DFT results

| crystal | symmetry | system | method | remark | result |
|---|---|---|---|---|---|
| otherwise H-capped GaN(0001) (in-plane strain ε = +3.0%) | - | reaction CH3* + H* → CH4(g) (recombinative desorption) at two neighbouring top atoms (Ga-CH3 and Ga-H), 0.75 ML H coverage, 1.11 nm² surface cell | HSE06-D3(BJ)//r²SCAN+rVV10 | not checked against measurements | reaction energy (to the separated products) 2.20 eV; reaction energy (to the adsorbed products, before desorption) 1.86 eV; desorption energy of the gaseous product 0.33 eV |
| antipolar o-Hf$_{0.5}$Zr$_{0.5}$O$_2$ (Pbca) with 9.38% Cd cation substitution compensated by 4.69% vacancies on the O sublattice | - | stress-free, Zr$_{15}$Hf$_{14}$Cd$_3$O$_{61}$ SQS supercell, one configuration | DFT (LDA) | not checked against measurements | shortest edge of the pseudocubic cell 4.997 Å; middle edge of the pseudocubic cell 5.065 Å; longest edge of the pseudocubic cell 5.151 Å |
| dissociation of surface-bound cyclo[CH$_2$CH$_2$CH$_2$CHCH] into cyclo[CH$_2$CH$_2$CHCHCH]* and H* on Al$_3$Ta(110) terminated by Al | - | - | rev-vdW-DF2 | not checked against measurements | reaction energy (each species adsorbed separately) 0.20 eV |
| zinc-blende-type Al$_{0.67}$Sc$_{0.33}$N alloyed with Ge, with cation-site fractions of 6.25% Ge and 2.08% compensating vacancies | - | stress-free, Al$_{28}$Sc$_{16}$Ge$_3$N$_{48}$ SQS supercell, one configuration | r²SCAN+rVV10 | - | volume per cation site 23.42 Å³ |
| 3C-SiC | - | Br$_\text{C}$, defect charge +3, concentration 1e20 cm⁻³, carrier-phonon scattering not included | HSE06 (partly with r²SCAN force constants) + T-matrix and Boltzmann transport | the same calculation in r2SCAN missed its lab check on dopants that give free carriers; the defect's scattering is probably a little low; from a small supercell, whose images affect the defect strongly | mean phonon-defect scattering rate (2 THz) 0.63 ns⁻¹; mean phonon-defect scattering rate (3 THz) 5.2 ns⁻¹; mean phonon-defect scattering rate (4 THz) 51 ns⁻¹; mean phonon-defect scattering rate (6 THz) 180 ns⁻¹; mean phonon-defect scattering rate (8 THz) 120 ns⁻¹; mean phonon-defect scattering rate (12 THz) 110 ns⁻¹ |
| anion dissociation (PHF$_2$⁻ → PHF⁻ + F, gas phase) | - | - | ωB97M-V//ωB97X-D3(BJ) | not checked against measurements; the ion is at best metastable | dissociation energy at 0 K 4.19 eV |
| Ta(NtBu)(NEt2)3 adsorbed on hydroxylated monoclinic HfO2(-111), with 2.3 terminal OH and 2.3 bridging OH per nm² | - | coverage 0.57 per nm², reacted: TaC16H40N4 (with H from the surface, on O) | r²SCAN+rVV10 | not checked against measurements; other products may be lower | reactive adsorption energy from the gas (negative if exothermic) -1.85 eV |
| V_O defect in the interface region of a-SiO$_2$ on a-InGaZnO$_4$ | - | d = 4.1 Å from interface 1 into a-SiO$_2$, local coordination 2 × Si | DFT-HSE06 | one site in one model; one charge is only metastable; not converged with the cell's size; this method missed its lab check; includes rebonding | vertical level above valence band of amorphous InGaZnO4 (charge +1 to +2) 0.42 eV; relaxation energy after the vertical transition (charge +1 to +2) 2.92 eV; mass-weighted displacement ΔQ between the charge states (+2/+1) 8.7 amu^½ Å |
| bare Mo(110) | - | surface Mo atom (bonded to H and 10 Mo, and to C and Ga of the adsorbate; 0.1 Å above the adsorbate-free surface's top heavy atom; one of 2 alike) beside intact adsorbed GaEt3, coverage 0.89 per nm² | r²SCAN ΔSCF on r²SCAN+rVV10 geometries | its lab check passed, but had no case like this; at best metastable, as a reacted form is lower | core-level Mo 3d5/2 binding energy (from the Fermi level, calibrated to one measured line) 227.82 eV; core-level Mo 3d5/2 binding-energy shift (relative to the substrate's own line) -0.08 eV; initial-state part of the Mo 3d5/2 shift (relative to the substrate's own line) 0.03 eV; final-state (screening) part of the Mo 3d5/2 shift (relative to the substrate's own line) -0.11 eV |
| reaction NH* → H* + N* on Al/Ni-terminated NiAl(110) precovered with 10.7 O per nm² | - | 0.94 nm² surface supercell | r²SCAN+rVV10//rev-vdW-DF2 | the same calculation in rev-vdW-DF2 missed its lab check on clean surfaces' barriers; the surface itself rearranges; the layer rearranges into a higher form than its reference, and a lower one may exist | activation barrier from the adsorbed reactant 1.22 eV |
| the aqueous cleavage of the Si-Si bond of SiH(SiH3)2-SiH3 (a cluster model of silicon) by NH3 | - | 3 further explicit waters, etchant at 1 mol/L, an alternative to the lowest path found, direct path with no adduct | PBE0-D3(BJ)/SMD//B3LYP-D4 | this method missed its lab check; rough, as a constrained structure stands in for a saddle | Gibbs energy barrier at 25 °C (largest rise from the reactants or any minimum reached first) 155.4 kJ/mol |
| wurtzite GaN with La on 16.7% of the cation sites | - | (0001) film at +2% biaxial strain, one quasi-random Ga40La8N48 cell, uniform polarization reversal through the layered hexagonal structure | DFT (LDA) | not checked against measurements | switching barrier 387.0 meV per formula unit; energy of the reversed state relative to the start, with the dopants left in place 7.2 meV per formula unit; spontaneous polarization (half the charge switched along c) 113.8 μC/cm² |
| diamond cubic Si | - | Ti$_\text{i}$, charge +2, spin 1, about C3v symmetry, nucleus: Si with 4 Si at 2.35 to 2.42 Å and 1 Ti at 2.81 Å, 2.81 Å from the atom with the most spin, mean of 3 alike | DD-PBE0 on HSE06 geometries | the isotropic part lacks core polarization | isotropic ²⁹Si hyperfine coupling a -2.28 MHz; axial ²⁹Si hyperfine coupling b (A∥ = a + 2b) -5.24 MHz |
| Cs + La system (two neutral atoms in free space) | - | stationary La atom bombarded by Cs at the stated lab energy, classical treatment, repulsive wall only, lowest state found | scalar-relativistic r²SCAN | not checked against measurements | nuclear stopping cross section (at 196 eV) 670 eV Å²; nuclear stopping cross section (at 587 eV) 1210 eV Å²; nuclear stopping cross section (at 1957 eV) 2140 eV Å²; nuclear stopping cross section (at 5870 eV) 3370 eV Å² |
| hcp Ru (11$\bar{2}$1)[1$\bar{1}$00] symmetrical tilt grain boundary containing B | - | interstitial segregant, 1.19 atoms/nm² of boundary | LAK + Landauer transport | the same calculation in r2SCAN missed its lab check on pure metals' clean boundaries; may not be converged | specific resistance added to the clean boundary's 0.079 fΩ m²; specific resistance 0.477 fΩ m²; mean electron reflection probability 42.8 %; Landauer conductance per area 0.8973 ×10¹⁵ S/m² |
| otherwise adsorbate-free Ge(111)-2×2 with adatoms | - | reaction H* + H* → H2(g) (recombinative desorption) at an adatom and the nearest rest atom (Ge-H and Ge-H), surface cell area 1.66 nm² | RPBE//r²SCAN+rVV10 | r2SCAN+rVV10 missed its lab check on barriers; other bonds change too | activation barrier 1.21 eV; reverse barrier (from the adsorbed products) 1.05 eV |
| ZrO$_2$ (polar orthorhombic Pca2₁) doped with Gd on 6.25% of the cation sublattice and charge-balanced by vacancies on 1.56% of O sites | - | (111) film, in-plane biaxial strain 0%, a single quasi-random Zr$_{30}$Gd$_2$O$_{63}$ configuration | HSE06 on r²SCAN+rVV10 geometries | not checked against measurements; 4f levels left out | computed band gap (counting any defect levels) 5.0 eV |
| amorphous SiO$_2$ with 4.1 OH/nm² | - | reaction O-H* + AlCl3 → O-AlCl2* + HCl, 1.45 nm² surface unit cell | r²SCAN+rVV10 | one patch of a glass that a learned potential made; the slab has a lower form | Bader charge of the reacting Al atom at the transition state 2.53 e; Bader charge of the reacting Cl atom at the transition state -0.58 e |
| SnSe$_2$ monolayer on a polar CuInP$_2$Se$_6$ monolayer | - | √3×√3 on 1×1, 30° twist, polar layer lattice-matched by strain, its polarization P directed away from SnSe$_2$, contact at its Cu-free surface | rev-vdW-DF2 | not checked against measurements | valence band maximum relative to the vacuum above -6.161 eV; conduction band minimum relative to the vacuum above -5.548 eV |
| Rh(CH$_2$CHCHCH$_2$) + O → Rh(CH$_2$CHCHCH) + OH reaction with all species adsorbed on Rh(111) | - | - | r²SCAN+rVV10//rev-vdW-DF2 | this method puts whole depositions too far uphill; the slab's lower magnetic state isn't used | reaction energy (each species adsorbed separately) -0.01 eV |
| gaseous PtS⁺ | - | quartet, cation of: platinum monosulfide | ωB97X-D3(BJ) | - | zero-point energy 0.030 eV; harmonic wavenumber 480 cm-1 |
| wz-GaN:Sr,Ge with 12.5% Sr and 12.5% Ge as percentages of all cation sites | - | stress-free, Ga$_{36}$Sr$_6$Ge$_6$N$_{48}$ SQS supercell, one configuration | r²SCAN+rVV10 | - | effective coordination number of Ga 3.9; mean bond length of Ga 1.953 Å; effective coordination number of Ge 3.9; mean bond length of Ge 1.892 Å; effective coordination number of Sr 4.1; mean bond length of Sr 2.382 Å |
| low-density a-InGaZnO$_4$ model with ρ = 5.53 g·cm⁻³ | - | In atom (bonded to 6 O at 2.03 to 2.42 Å), non-defective cell, melt-quench realization 4 | LAK on r²SCAN geometries | such values missed their lab check, which had only other elements; a learned potential made the glass | quadrupole coupling C_Q of ¹¹⁵In -191 MHz |
| Ti(CH$_3$)Cl$_3$* + H* → Ti(CH$_3$)Cl$_2$* + HCl* over the Al-terminated γ-TiAl (110) surface | - | - | harmonic transition-state theory on RPBE//rev-vdW-DF2 | may include the slab's own magnetism | log10 of the forward rate constant in s⁻¹ (200 °C, per site at unit coverages) -6.5; log10 of the forward rate constant in s⁻¹ (300 °C, per site at unit coverages) -2.8; log10 of the forward rate constant in s⁻¹ (400 °C, per site at unit coverages) -0.2; log10 of the backward rate constant in s⁻¹ (300 °C, per site at unit coverages) 10.2 |
| amorphous Al$_2$O$_3$ with 7.2 OH/nm² | - | reaction O-H* + HfI4 → O-HfI3* + HI, cell footprint 1.11 nm², gas pressure set to 10 Pa | transition-state theory on HSE06-D3(BJ)//r²SCAN+rVV10 | r2SCAN+rVV10 missed its lab check on sticking probabilities; a higher saddle may lie on the way; a lower path may exist; includes a surface proton's move; one patch of a glass that a learned potential made; other bonds change too; the slab has a lower form | log10 of the net rate per site in s⁻¹, ignoring competing reactions (150 °C) -2.5; log10 of the net rate per site in s⁻¹, ignoring competing reactions (250 °C) 1.0; log10 of the net rate per site in s⁻¹, ignoring competing reactions (350 °C) 3.2; log10 of the net rate per site in s⁻¹, ignoring competing reactions (450 °C) 3.8 |
| pristine TiN(100) | - | hydridodimethylaluminium adsorbed, 1.16 nm² surface unit cell | r²SCAN+rVV10 | not checked against measurements | molecular adsorption energy (negative if bound) -2.58 eV |
| 4H-SiC (P63mc) with Sb on 2.08% of the Si sites (1.0×10²¹ cm⁻³) | - | periodic array of neutral dopants, site beside 4 C (hexagonal), at the undoped r2SCAN lattice, site symmetry 3m, no spin-orbit coupling | DFT-r2SCAN | not checked against measurements; another form is close in energy, and other methods may prefer it | shift of the valence band edge on doping (aligned at the host's cores) -0.041 eV; spectral weight kept by the valence band edge 99 %; share of the valence band edge on Sb 0.7 %; shift of the conduction band edge on doping (aligned at the host's cores) -0.068 eV; spectral weight kept by the conduction band edge 99 %; share of the conduction band edge on Sb 7.6 % |
| shorted metal-ferroelectric-metal structure of Pca2_1 Hf$_{0.5}$Zr$_{0.5}$O$_2$(111) with Ru(0001) as top and bottom electrodes | - | 6 cation planes thick, ordered alloy, hcp Ru strained to fit the film, abrupt single-domain model, polarization counted from cubic fluorite, with 1/2 N added for each outermost cation at its top interface, polarized toward the top interface, at the interface that the polarization points toward | r²SCAN+rVV10 | not checked against measurements | areal density of contacts from the film's N to the electrode's Ru 13.3 per nm²; shortest length of contacts from the film's N to the electrode's Ru 1.92 Å; mean length of contacts from the film's N to the electrode's Ru 2.01 Å; areal density of contacts from the film's O to the electrode's Ru 6.6 per nm²; shortest length of contacts from the film's O to the electrode's Ru 2.18 Å; mean length of contacts from the film's O to the electrode's Ru 2.19 Å |
| amorphous In-Ga-Zn-O (In:Ga:Zn = 5:1:6) | - | O atom (bonded to 2 In and 2 Zn; 3.14 Å from the defect) at an O vacancy (charge 0; the missing O was bonded to 1 In and 3 Zn; nearest metals In at 1.5 Å, Zn at 1.8 Å, Zn at 1.9 Å, Zn at 2.6 Å and Zn at 3.0 Å) | DFT-r2SCAN | not checked against measurements; a learned potential made the glass; with the core hole its sign may differ | initial-state O 1s binding-energy shift (relative to its element's mean in the defect-free film) 0.13 eV; initial-state O 1s binding-energy shift (relative to the same atom without the defect) -0.31 eV |
| ScAl | Pm-3m | jump of one host Al atom into a neighboring Al vacancy, 3.37 Å jump with fractional vector 1, 0, 0 | DFT-r2SCAN | not checked against measurements; may depend on the cell's size; the crystal distorts easily, so it may depend on the cell | energy barrier 2.73 eV |
| Co | #225 | freestanding 1.4 nm (111) film, 7 ML, T = 300 K, I ∥ [1$\bar{2}$1] | RPBE on rescaled PBEsol geometries | not checked against measurements | ballistic conductance per width 22.9 G₀/nm; ballistic conductance per cross-sectional area 1.23 ×10¹⁵ S/m²; ratio to the bulk's ballistic conductance per area 0.773; ratio to the bulk's conductivity (at the same constant relaxation time) 0.814; share of the ballistic conductance in the majority spin channel 39 % |
| β-Si$_3$N$_4$ | - | Pt$_\text{i}$, charge -1, spin 1/2, about C3h symmetry, nucleus: Pt with 9 N at 2.55 to 2.93 Å and 3 Si at 2.58 Å, part of the defect and with the most spin | DD-PBE0 on HSE06 geometries | transition-metal guests' couplings missed their lab check; this charge is never the stable one; the orbital term is left out, and may be large | axial ¹⁹⁵Pt hyperfine coupling b (A∥ = a + 2b) 18.5 MHz |